Relaxed structures from a DFT study of S on Si's site at the 90° Shockley partial in Si (Fd-3m)

They can include metastable forms and reference structures, such as a clean host or a free molecule. Learned potentials proposed many of the starting structures, and made any amorphous part.

The defect in the dipole's cell (SSi575, charge +1, net moment 1 μB), relaxed in r2SCAN:
576
Lattice="18.8602 -18.9094 0.0129 21.0645 18.9094 -0.0214 0 0 15.3992" pbc="T T T"
Si 19.646 -16.15 0.027
Si 21.833 -15.349 0.025
Si 15.063 -13.005 0.023
Si 21.736 -12.994 0.017
Si 17.288 -12.209 0.023
Si 23.919 -12.168 0.013
Si 10.55 -9.871 0.023
Si 17.257 -9.842 0.016
Si 23.886 -9.831 0.007
Si 19.483 -9.055 0.013
Si 19.513 -6.693 0.01
Si 28.304 -5.98 0.011
Si 8.26 -5.887 0.014
Si 15.068 -5.897 0.007
Si 21.741 -5.902 0.004
Si 28.312 -3.655 0.004
Si 8.187 -3.513 0.003
Si 15.165 -3.53 0.004
Si 21.846 -3.543 0.002
Si 3.685 -2.759 0.026
Si 17.438 -2.755 0.002
Si 17.735 -0.405 0.01
Si 36.705 -0.425 0.024
Si 34.476 0.343 0.004
Si 1.098 0.399 0.039
Si 7.342 2.791 0.004
Si 20.256 2.751 0.002
Si 13.743 2.897 0.016
Si 29.324 3.43 0.035
Si 22.506 3.544 0
Si 36.222 3.535 0.02
Si 15.952 3.61 0.005
Si 29.359 5.827 0.019
Si 16.013 5.946 0.007
Si 22.615 5.903 0.001
Si 31.609 6.634 0.008
Si 18.222 6.717 0.001
Si 24.859 6.677 0.004
Si 24.892 9.044 0.004
Si 18.244 9.065 0.005
Si 13.844 9.838 0.023
Si 20.455 9.849 0
Si 27.127 9.825 0.015
Si 20.425 12.204 0
Si 27.104 12.201 0.005
Si 16.001 12.978 0.013
Si 22.634 12.993 0
Si 22.543 15.351 0
Si 18.118 16.129 0.006
Si 30.508 -2.921 0.085
Si 3.36 -0.399 0.088
Si 7.633 0.428 0.076
Si 33.999 2.695 0.055
Si 13.815 12.176 0.051
Si 13.347 0.615 0.262
Si 30.733 -0.657 0.375
Si 11.135 0.618 1.257
Si 11.719 -3.425 1.808
Si 10.579 2.869 1.761
Si 18.426 -12.985 1.945
Si 25.028 -12.955 1.924
Si 13.899 -12.257 1.948
Si 20.633 -12.196 1.94
Si 13.892 -9.863 1.935
Si 20.595 -9.84 1.935
Si 27.191 -9.81 1.904
Si 16.131 -9.063 1.943
Si 29.413 -9.079 1.923
Si 9.43 -9.046 1.947
Si 22.802 -9.042 1.934
Si 29.406 -6.754 1.926
Si 16.164 -6.686 1.943
Si 22.826 -6.691 1.929
Si 9.435 -6.64 1.934
Si 18.41 -5.907 1.936
Si 25.042 -5.911 1.92
Si 11.686 -5.825 1.872
Si 25.131 -3.557 1.919
Si 18.514 -3.542 1.937
Si 27.35 -2.791 1.938
Si 14.055 -2.701 1.908
Si 20.764 -2.75 1.924
S 33.514 -0.545 1.921
Si 21.041 -0.398 1.907
Si 27.619 -0.431 1.863
Si 23.314 0.39 1.853
Si 37.752 0.415 1.933
Si 23.616 2.739 1.912
Si 4.081 2.762 1.94
Si 16.964 2.759 1.934
Si 25.91 3.487 1.906
Si 6.232 3.611 1.909
Si 19.189 3.551 1.929
Si 12.712 3.733 1.921
Si 32.724 5.799 1.935
Si 19.293 5.907 1.927
Si 25.985 5.865 1.917
Si 12.734 6.04 1.928
Si 14.947 6.745 1.931
Si 21.519 6.698 1.925
Si 8.347 6.775 1.862
Si 28.266 9.026 1.939
Si 14.95 9.074 1.941
Si 21.555 9.058 1.927
Si 23.78 9.845 1.927
Si 17.148 9.856 1.929
Si 17.116 12.202 1.93
Si 23.757 12.209 1.928
Si 19.314 12.983 1.928
Si 25.981 13.007 1.93
Si 19.227 15.331 1.926
Si 21.41 16.141 1.925
Si 21.112 18.5 1.935
Si 16.339 -16.14 1.955
Si 18.539 -15.34 1.954
Si 31.599 -5.952 2.006
Si 4.837 -3.536 1.955
Si 33.734 -2.842 1.952
Si 7.06 -2.707 1.961
Si 14.527 -0.372 2.008
Si 4.487 0.415 2.009
Si 16.744 0.404 1.957
Si 30.384 2.636 2.014
Si 32.724 3.378 1.954
Si 28.247 6.626 1.957
Si 31.537 -3.599 2.058
Si 6.798 -0.34 2.112
Si 29.839 0.327 2.283
Si 11.233 -0.341 3.464
Si 9.47 3.685 3.696
Si 26.087 -9.069 3.836
Si 26.086 -6.743 3.843
Si 12.79 -6.633 3.828
Si 28.301 -6.041 3.847
Si 28.316 -3.736 3.849
Si 21.84 -3.549 3.846
Si 24.066 -2.76 3.839
Si 10.659 -2.649 3.756
Si 24.288 -0.407 3.812
Si 34.494 0.35 3.819
Si 26.507 0.366 3.754
Si 34.015 2.699 3.835
Si 13.684 2.785 3.826
Si 22.519 3.542 3.838
Si 22.625 5.905 3.844
Si 9.451 6.011 3.764
Si 24.873 6.682 3.839
Si 11.643 6.778 3.849
Si 18.234 9.047 3.85
Si 24.909 9.058 3.846
Si 19.655 -16.144 3.88
Si 21.84 -15.34 3.877
Si 15.072 -13.006 3.869
Si 21.737 -12.99 3.866
Si 17.295 -12.211 3.869
Si 23.928 -12.193 3.859
Si 10.547 -9.874 3.868
Si 23.888 -9.85 3.854
Si 17.262 -9.847 3.863
Si 19.486 -9.059 3.86
Si 12.775 -9.034 3.852
Si 19.516 -6.7 3.856
Si 15.051 -5.87 3.865
Si 21.739 -5.904 3.853
Si 8.322 -5.806 3.868
Si 34.828 -3.574 3.896
Si 15.124 -3.493 3.869
Si 8.312 -3.391 3.859
Si 3.662 -2.767 3.872
Si 17.417 -2.741 3.863
Si 3.346 -0.405 3.88
Si 17.718 -0.391 3.918
Si 36.73 -0.424 3.854
Si 1.117 0.408 3.864
Si 13.43 0.427 3.9
Si 19.988 0.4 3.864
Si 26.98 2.693 3.865
Si 20.267 2.752 3.85
Si 7.297 2.894 3.86
Si 36.234 3.537 3.851
Si 15.9 3.558 3.854
Si 29.354 5.813 3.909
Si 15.99 5.911 3.855
Si 31.605 6.63 3.863
Si 18.204 6.695 3.85
Si 11.638 9.098 3.854
Si 13.852 9.834 3.867
Si 20.445 9.837 3.853
Si 27.149 9.858 3.855
Si 13.834 12.163 3.894
Si 20.417 12.192 3.854
Si 27.147 12.25 3.85
Si 16.013 12.979 3.853
Si 22.624 12.984 3.852
Si 22.527 15.34 3.852
Si 18.142 16.131 3.858
Si 30.445 -2.865 4.02
Si 29.32 3.411 3.965
Si 7.706 0.603 4.129
Si 29.908 -0.62 4.506
Si 9.909 0.608 5.128
Si 27.689 -0.61 5.5
Si 10.446 2.853 5.629
Si 11.708 -3.435 5.741
Si 33.43 -0.443 5.733
Si 8.357 6.749 5.713
Si 16.319 -16.145 5.809
Si 18.524 -15.348 5.805
Si 18.42 -12.992 5.798
Si 25.023 -12.944 5.797
Si 13.943 -12.207 5.792
Si 20.628 -12.203 5.793
Si 13.914 -9.831 5.775
Si 20.588 -9.849 5.788
Si 27.192 -9.828 5.756
Si 9.428 -9.051 5.793
Si 22.795 -9.057 5.779
Si 29.397 -9.065 5.789
Si 16.149 -9.048 5.785
Si 16.177 -6.68 5.779
Si 22.813 -6.711 5.778
Si 29.392 -6.743 5.794
Si 9.433 -6.649 5.79
Si 31.597 -6.002 5.836
Si 18.421 -5.904 5.78
Si 25.024 -5.941 5.769
Si 11.679 -5.833 5.766
Si 4.821 -3.553 5.788
Si 25.083 -3.606 5.768
Si 18.526 -3.545 5.776
Si 27.293 -2.892 5.754
Si 33.702 -2.8 5.804
Si 7.03 -2.71 5.777
Si 14.015 -2.695 5.818
Si 20.775 -2.749 5.773
Si 21.054 -0.398 5.782
Si 4.323 0.408 5.835
Si 16.585 0.41 5.842
Si 23.291 0.405 5.757
Si 37.772 0.414 5.781
Si 4.083 2.773 5.791
Si 16.951 2.753 5.781
Si 23.594 2.754 5.772
Si 19.185 3.544 5.772
Si 25.869 3.526 5.77
Si 32.865 3.494 5.794
Si 6.239 3.631 5.805
Si 12.659 3.587 5.753
Si 12.703 5.932 5.759
Si 19.291 5.904 5.774
Si 25.969 5.892 5.774
Si 32.79 5.873 5.776
Si 14.913 6.704 5.778
Si 21.52 6.689 5.771
Si 28.225 6.66 5.803
Si 14.933 9.047 5.789
Si 21.554 9.049 5.775
Si 28.257 9.046 5.785
Si 17.139 9.831 5.771
Si 23.78 9.832 5.773
Si 17.117 12.178 5.772
Si 23.752 12.197 5.774
Si 19.312 12.981 5.78
Si 25.973 12.992 5.774
Si 19.232 15.334 5.79
Si 21.417 16.145 5.782
Si 21.153 18.512 5.782
Si 31.574 -3.682 5.881
Si 6.531 -0.375 5.889
Si 14.264 -0.333 5.946
Si 30.635 2.679 5.875
Si 31.24 0.374 6.139
Si 9.814 -0.374 7.314
Si 26.753 0.335 7.509
Si 10.408 -2.682 7.6
Si 24.436 -0.409 7.623
Si 34.526 0.372 7.634
Si 9.465 3.676 7.589
Si 9.44 5.998 7.64
Si 19.65 -16.147 7.733
Si 21.836 -15.345 7.728
Si 15.074 -12.993 7.723
Si 21.741 -12.988 7.718
Si 17.295 -12.2 7.723
Si 23.925 -12.16 7.714
Si 10.55 -9.871 7.718
Si 17.261 -9.835 7.716
Si 23.897 -9.818 7.707
Si 12.784 -9.054 7.702
Si 19.486 -9.051 7.712
Si 26.104 -9.038 7.682
Si 12.812 -6.668 7.678
Si 19.515 -6.69 7.71
Si 26.122 -6.699 7.693
Si 8.259 -5.887 7.715
Si 15.067 -5.896 7.706
Si 21.742 -5.901 7.703
Si 28.334 -5.932 7.713
Si 28.377 -3.587 7.714
Si 34.813 -3.633 7.701
Si 8.186 -3.513 7.704
Si 15.164 -3.529 7.704
Si 21.844 -3.541 7.701
Si 3.685 -2.759 7.73
Si 17.437 -2.753 7.701
Si 24.078 -2.752 7.689
Si 17.734 -0.403 7.71
Si 36.734 -0.415 7.694
Si 19.972 0.403 7.689
Si 27.018 2.693 7.654
Si 34.023 2.705 7.727
Si 7.34 2.79 7.706
Si 20.254 2.753 7.702
Si 13.743 2.896 7.714
Si 29.327 3.434 7.73
Si 22.505 3.545 7.699
Si 15.951 3.61 7.702
Si 36.231 3.553 7.719
Si 29.36 5.829 7.713
Si 16.013 5.947 7.703
Si 22.613 5.904 7.701
Si 31.61 6.635 7.701
Si 11.645 6.74 7.679
Si 18.221 6.72 7.699
Si 24.858 6.677 7.703
Si 24.891 9.044 7.704
Si 11.641 9.062 7.685
Si 18.243 9.068 7.702
Si 13.846 9.825 7.718
Si 20.455 9.848 7.701
Si 27.126 9.826 7.713
Si 13.824 12.156 7.748
Si 20.424 12.201 7.706
Si 27.103 12.202 7.705
Si 16.017 12.943 7.695
Si 22.633 12.992 7.702
Si 22.543 15.35 7.707
Si 18.11 16.131 7.703
Si 30.592 -2.855 7.836
Si 3.367 -0.399 7.801
Si 1.111 0.402 7.766
Si 7.63 0.427 7.779
Si 13.348 0.614 7.962
Si 31.14 -0.612 8.324
Si 11.136 0.617 8.956
Si 33.326 -0.604 9.392
Si 11.719 -3.425 9.508
Si 27.584 -0.427 9.548
Si 10.579 2.868 9.46
Si 18.424 -12.987 9.645
Si 25.023 -12.96 9.624
Si 13.896 -12.256 9.645
Si 20.631 -12.197 9.641
Si 13.891 -9.863 9.634
Si 20.595 -9.841 9.634
Si 27.183 -9.822 9.603
Si 16.131 -9.062 9.642
Si 29.4 -9.099 9.619
Si 9.432 -9.049 9.646
Si 22.802 -9.042 9.633
Si 29.393 -6.781 9.622
Si 16.163 -6.686 9.642
Si 22.827 -6.692 9.627
Si 9.436 -6.642 9.634
Si 18.409 -5.906 9.636
Si 25.042 -5.91 9.617
Si 11.686 -5.826 9.572
Si 25.129 -3.558 9.615
Si 18.512 -3.542 9.636
Si 33.74 -2.893 9.635
Si 27.345 -2.786 9.637
Si 14.055 -2.7 9.608
Si 20.761 -2.749 9.623
Si 21.039 -0.397 9.606
Si 23.31 0.392 9.552
Si 37.709 0.404 9.645
Si 23.614 2.74 9.61
Si 4.078 2.76 9.643
Si 16.964 2.762 9.634
Si 32.73 3.38 9.637
Si 25.908 3.49 9.604
Si 6.229 3.607 9.61
Si 19.189 3.555 9.63
Si 12.712 3.73 9.62
Si 32.721 5.796 9.626
Si 19.291 5.912 9.628
Si 25.985 5.866 9.616
Si 12.734 6.037 9.627
Si 14.948 6.74 9.63
Si 21.518 6.699 9.626
Si 8.341 6.766 9.561
Si 28.265 9.029 9.636
Si 14.952 9.066 9.639
Si 21.553 9.057 9.629
Si 23.779 9.844 9.628
Si 17.148 9.853 9.631
Si 17.114 12.195 9.635
Si 23.755 12.209 9.631
Si 19.307 12.987 9.63
Si 25.979 13.005 9.632
Si 19.212 15.337 9.629
Si 21.398 16.142 9.628
Si 21.082 18.5 9.645
Si 16.327 -16.145 9.657
Si 18.528 -15.343 9.655
Si 31.586 -6.019 9.707
Si 4.837 -3.538 9.658
Si 7.06 -2.709 9.663
Si 14.528 -0.371 9.708
Si 4.484 0.413 9.722
Si 16.745 0.406 9.658
Si 30.376 2.649 9.712
Si 28.246 6.631 9.651
Si 31.57 -3.698 9.763
Si 6.797 -0.342 9.818
Si 29.779 0.346 9.942
Si 11.235 -0.342 11.164
Si 34.253 0.333 11.436
Si 9.47 3.682 11.396
Si 26.083 -9.073 11.534
Si 26.082 -6.746 11.541
Si 12.791 -6.634 11.528
Si 28.297 -6.047 11.54
Si 28.316 -3.741 11.54
Si 21.837 -3.55 11.543
Si 24.062 -2.759 11.533
Si 10.66 -2.649 11.456
Si 24.286 -0.405 11.512
Si 36.56 -0.422 11.513
Si 26.505 0.365 11.457
Si 33.985 2.699 11.539
Si 13.685 2.785 11.527
Si 22.52 3.541 11.539
Si 36.207 3.532 11.547
Si 22.626 5.904 11.545
Si 9.449 6.006 11.462
Si 24.873 6.681 11.54
Si 11.641 6.771 11.548
Si 24.909 9.057 11.546
Si 19.646 -16.148 11.581
Si 21.833 -15.344 11.578
Si 15.063 -13.012 11.565
Si 21.732 -12.994 11.566
Si 17.287 -12.215 11.567
Si 23.924 -12.196 11.559
Si 10.548 -9.878 11.569
Si 23.885 -9.854 11.554
Si 17.259 -9.85 11.562
Si 19.484 -9.061 11.559
Si 12.775 -9.034 11.551
Si 19.515 -6.701 11.555
Si 15.052 -5.87 11.565
Si 21.738 -5.905 11.55
Si 8.324 -5.809 11.568
Si 34.806 -3.603 11.589
Si 15.125 -3.492 11.57
Si 8.313 -3.393 11.559
Si 3.656 -2.768 11.573
Si 17.417 -2.741 11.564
Si 3.327 -0.408 11.587
Si 17.72 -0.39 11.618
Si 1.088 0.402 11.573
Si 13.431 0.427 11.601
Si 19.991 0.4 11.566
Si 26.974 2.695 11.565
Si 20.268 2.753 11.55
Si 7.297 2.891 11.56
Si 15.9 3.559 11.555
Si 29.35 5.826 11.605
Si 15.99 5.912 11.558
Si 31.607 6.624 11.561
Si 18.203 6.7 11.555
Si 11.634 9.089 11.551
Si 18.23 9.053 11.557
Si 13.853 9.812 11.57
Si 20.442 9.84 11.555
Si 27.149 9.856 11.555
Si 13.835 12.132 11.597
Si 20.411 12.195 11.555
Si 27.147 12.248 11.55
Si 16.008 12.963 11.567
Si 22.619 12.985 11.553
Si 22.52 15.341 11.551
Si 18.102 16.143 11.551
Si 30.452 -2.878 11.682
Si 29.306 3.432 11.652
Si 7.71 0.602 11.83
Si 29.879 -0.624 12.118
Si 9.912 0.608 12.828
Si 27.696 -0.622 13.197
Si 10.448 2.854 13.329
Si 11.709 -3.436 13.441
Si 27.281 -2.903 13.441
Si 37.66 0.396 13.444
Si 8.355 6.744 13.412
Si 16.296 -16.153 13.499
Si 18.507 -15.358 13.504
Si 18.41 -12.999 13.496
Si 25.021 -12.947 13.496
Si 13.938 -12.211 13.49
Si 20.62 -12.21 13.492
Si 20.582 -9.854 13.487
Si 13.912 -9.834 13.475
Si 27.187 -9.834 13.455
Si 9.429 -9.054 13.494
Si 16.147 -9.05 13.485
Si 22.79 -9.062 13.478
Si 29.393 -9.074 13.485
Si 29.381 -6.755 13.488
Si 9.434 -6.651 13.49
Si 16.177 -6.682 13.479
Si 22.807 -6.716 13.476
Si 31.587 -6.017 13.524
Si 18.421 -5.905 13.479
Si 25.017 -5.947 13.466
Si 11.68 -5.834 13.466
Si 4.822 -3.554 13.486
Si 25.073 -3.61 13.461
Si 18.527 -3.546 13.476
Si 33.67 -2.793 13.489
Si 7.03 -2.712 13.475
Si 14.016 -2.695 13.518
Si 20.776 -2.75 13.473
Si 21.06 -0.399 13.484
Si 33.352 -0.44 13.485
Si 4.325 0.407 13.529
Si 16.586 0.41 13.543
Si 23.299 0.403 13.463
Si 4.082 2.771 13.488
Si 16.952 2.753 13.482
Si 23.596 2.752 13.474
Si 19.186 3.544 13.473
Si 25.869 3.525 13.472
Si 32.851 3.488 13.496
Si 6.238 3.629 13.503
Si 12.659 3.588 13.454
Si 12.702 5.934 13.46
Si 19.292 5.903 13.475
Si 25.97 5.891 13.476
Si 32.785 5.869 13.487
Si 14.913 6.703 13.483
Si 21.521 6.689 13.471
Si 28.226 6.662 13.506
Si 14.932 9.045 13.498
Si 21.554 9.049 13.474
Si 28.257 9.047 13.487
Si 17.134 9.838 13.485
Si 23.78 9.832 13.473
Si 17.108 12.187 13.488
Si 23.752 12.197 13.472
Si 19.302 12.989 13.479
Si 25.973 12.991 13.474
Si 19.218 15.344 13.472
Si 21.405 16.147 13.479
Si 21.083 18.507 13.475
Si 31.553 -3.7 13.554
Si 6.532 -0.376 13.587
Si 14.264 -0.333 13.646
Si 30.609 2.704 13.559
Si 31.154 0.394 13.752
Si 9.816 -0.374 15.012
Si 26.778 0.326 15.217
Si 10.409 -2.682 15.299
Si 24.451 -0.411 15.329
Si 9.466 3.678 15.288
Si 9.442 6.002 15.34
Si 12.784 -9.055 15.402
Si 26.091 -9.057 15.381
Si 12.813 -6.669 15.378
Si 26.096 -6.726 15.393
Si 34.801 -3.576 15.393
Si 24.081 -2.753 15.389
Si 19.973 0.401 15.389
Si 27.018 2.687 15.357
Si 11.646 6.745 15.38
Si 11.641 9.069 15.386
